Formula	Space group	System	Functional	Remark	Result
tetragonal ordered FeCo2Al0.5Ga0.5C	I4/mmm, no. 139	-	HSE06	-	N(E) within ~0.4 eV of E_F 0.204 states/eV per atom; spin polarisation near the Fermi level 17.37 %; largest single-site spin moment (m_max) 2.557 μ_B
tetragonal Co2PdY3	P4/mmm, no. 123	-	PBEsol	-	N(E) within ~0.4 eV of E_F 0.598 states/eV per atom; spin polarisation near the Fermi level -4.87 %; Γ-point frequency of the computational cell's topmost phonon branch 201.7 1/cm; largest single-site spin moment (m_max) 0.720 μ_B
tetragonal Cu2V3	I4/mmm, no. 139	-	r²SCAN+SOC	-	N(E) within ~0.4 eV of E_F 0.722 states/eV per atom
HfAuGa	P-6m2	-	HSE06	doubtful: it relaxed to a cell whose proportions differ from the given one's by over 8%	N(E) within ~0.4 eV of E_F 0.213 states/eV per atom
monoclinic F5W	C2/c, no. 15	+2.4% (001) biaxial strain	MS-PBEl	-	N(E) within ~0.4 eV of E_F 0.550 states/eV per atom
tetragonal FeMn4	I4/m, no. 87	4 GPa	r²SCAN+SOC	-	N(E) within ~0.4 eV of E_F 0.869 states/eV per atom; largest single-site spin moment (m_max) 2.342 μ_B; magnitude of the largest atomic orbital magnetic moment 0.032 μ_B
monoclinic ordered Cd0.5Zn1.5AuAg3	C2/m, no. 12	-	HSE12s	-	N(E) within ~0.4 eV of E_F 0.230 states/eV per atom
hexagonal ordered Zr0.5Ti0.5B2	P6/mmm, no. 191	2/2 superlattice	N12	-	N(E) within ~0.4 eV of E_F 0.120 states/eV per atom